DFT results

Formula  Symmetry  Case  Functional  Calculated bandgap [eV]  lab value
36H-silicon carbide  #156  applied [0001]–[11-20] shear of +6.75%  r²SCAN  1.7  unstrained SiC (3C): band gap = 2.3 eV (indirect; same value listed for 0 K and room temperature)
NiAs-type beryllium selenide  -  under 2 GPa  GW (G0W0@r²SCAN)  1.0  BeSe (F-43m) at ambient pressure: band gap = 4.2 eV
CaWMnP2  #119  uniaxial strain ε = -2% along [100]  MVS  0.0  -
YPd5Se  #123  uniaxial [001] strain of +3%, laterally clamped  v2-sregTM  0.0  -